Computed values

Cmcm ScSi(111) on P42/mnm CrO2(110)
functional: r2SCAN+rVV10
work of separation: 3.78 J/m²
shortest distance across: 1.66 Å
contact potential: -1.91 eV

hexagonal NbN(10-10) on top of PtCoO2(01-12)
functional: r2SCAN+rVV10
work of separation: 2.71 J/m²
shortest distance across: 1.96 Å
contact potential: 0.33 eV

MnBi(10-10) on top of TiRe(110)
functional: r2SCAN+rVV10
work of separation: 3.06 J/m²
shortest distance across: 2.58 Å
contact potential: -0.37 eV

NiGe(011) on top of BeF2(10-10)
functional: r2SCAN+rVV10
remark: this method failed a lab check: work of separation
work of separation: 0.37 J/m²